DFT (r2SCAN) run on Ba4Ga4Al (P42/n) finished: magnetic moment = 0.00 μB/atom
DFT (r2SCAN) run on Sr4SnP (P4/mmm) finished: magnetic moment = 0.00 μB/atom
DFT (r2SCAN) run on BaScPd (P4/nmm) finished: magnetic moment = 0.00 μB/atom
r²SCAN+U run on HgCrF6 (P-1) finished: magnetic moment = 0.25 μB/atom
r²SCAN+U+rVV10 run on LiMoCl6 (P1) finished: magnetic moment = 0.12 μB/atom
DFT (r2SCAN) run on Y3GaN (Cmcm) finished: magnetic moment = 0.00 μB/atom
DFT (r2SCAN) run on Ti2Pd3Al (P2/m) finished: magnetic moment = 0.27 μB/atom
r²SCAN+rVV10 run on VOIBr2 (P-1) finished: magnetic moment = 0.00 μB/atom
DFT (r2SCAN) run on Ca5Al (C2/m) finished: magnetic moment = 0.00 μB/atom
r²SCAN+rVV10 run on La5Bi3 (P63/mcm) finished: magnetic moment = 0.20 μB/atom
DFT (r2SCAN) run on ZrTiNb (I212121) finished: magnetic moment = 0.00 μB/atom
DFT (r2SCAN) run on SrY2Ru (P4/mmm) finished: magnetic moment = 0.00 μB/atom